Computed values

Calculations on the initial uptake of tricarbonyl(trimethylenemethane)ruthenium after the inhibitor benzenethiol (100 Pa; a full layer wherever it stays) on clean (0001) surface of ruthenium in comparison with amorphous SiO2 bearing 4.1 OH per square nanometer (under 10 Pa of precursor) with transition-state theory on rev-vdW-DF2//r²SCAN+rVV10 (no better than guessing on published processes) (remark: this method missed its lab check on sticking probabilities; first steps on ideal surfaces, not a film's selectivity; one patch of a glass that a learned potential made; the reference surface relaxed to a lower form; the slab has a lower form; this approach missed its lab check on selectivity; uptake on Ru(0001) is rough) yield a log10 of the ratio of the uptake rate on Ru(0001) to that on SiO2 at 150 °C of -5.5.